Simulation summary

## an adlayer of CH2CHCH2 on Al-terminated NiAl(100), 1.0 nm² cell
optB88-vdW//rev-vdW-DF2 results
remark: not checked against measurements
mean formation energy per adsorbate (1.0 per nm², against CH4(g) and H2(g)): 1.21 eV
mean formation energy per adsorbate (2.0 per nm², against CH4(g) and H2(g)): 1.27 eV
mean formation energy per adsorbate (3.0 per nm², against CH4(g) and H2(g)): 1.35 eV
mean formation energy per adsorbate (4.0 per nm², against CH4(g) and H2(g)): 1.44 eV
mean formation energy per adsorbate (5.0 per nm², against CH4(g) and H2(g)): 1.82 eV
mean formation energy per adsorbate (6.0 per nm², against CH4(g) and H2(g)): 2.16 eV

## an adlayer of CH3O on Rh(100), 1.16 nm² cell
r2SCAN+rVV10//rev-vdW-DF2 results
remark: the surface itself rearranges; at best metastable in rev-vdW-DF2; a forced packing, past saturation
mean formation energy per adsorbate (12.0 per nm², against CH4(g), H2O(g) and H2(g)): 1.65 eV

## adsorbed SiF on the (100) surface of iridium, surface cell area 1.19 nm²
optB88-vdW//rev-vdW-DF2 results
remark: a forced packing, past saturation
mean formation energy per adsorbate (13.4 per nm², against HF(g), SiH4(g) and H2(g)): -2.79 eV

## (110) facet of RuAl, Al/Ru-terminated, with adsorbed C2H5, surface cell area 1.01 nm²
r2SCAN+rVV10//rev-vdW-DF2 results
remark: not checked against measurements; the slab's lower magnetic state isn't used
mean formation energy per adsorbate (1.0 per nm², against CH4(g) and H2(g)): 0.74 eV
mean formation energy per adsorbate (2.0 per nm², against CH4(g) and H2(g)): 0.68 eV
mean formation energy per adsorbate (3.0 per nm², against CH4(g) and H2(g)): 0.71 eV
mean formation energy per adsorbate (3.9 per nm², against CH4(g) and H2(g)): 0.69 eV
mean formation energy per adsorbate (4.9 per nm², against CH4(g) and H2(g)): 0.96 eV
mean formation energy per adsorbate (5.9 per nm², against CH4(g) and H2(g)): 1.15 eV

## overlayer of Cl adatoms on the Al/Cu-terminated θ-phase CuAl2(101) surface, surface cell area 1.41 nm²
rev-vdW-DF2 results
remark: not checked against measurements
mean formation energy per adsorbate (0.7 per nm², against Cl2(g)): -2.41 eV
mean formation energy per adsorbate (2.8 per nm², against Cl2(g)): -2.38 eV
mean formation energy per adsorbate (4.3 per nm², against Cl2(g)): -2.36 eV
mean formation energy per adsorbate (5.7 per nm², against Cl2(g)): -2.30 eV

## an adlayer of CH3O on Al-terminated D023-ZrAl3(110), 1.47 nm² cell
RPBE//rev-vdW-DF2 results
remark: not checked against measurements; the surface itself rearranges; may be far too high, as forms that rebuild the surface were set aside
mean formation energy per adsorbate (11.6 per nm², against CH4(g), H2O(g) and H2(g)): 0.87 eV
mean formation energy per adsorbate (12.9 per nm², against CH4(g), H2O(g) and H2(g)): 1.10 eV